formula & case & method & Si vib. freq. (fixed host, min. of 3 modes) [cm⁻¹] & ν$_{mid}$(Si) (middle of 3 modes, fixed host) [cm⁻¹] & frequency ν of the stiffest of the three localized Si modes with the host held fixed [cm⁻¹] \\
\hline
atomic silicon on Cu(100) & 1.7 silicon atoms per square nanometre, energetically most favourable site & rev-vdW-DF2 & 233 & 237 & 255 \\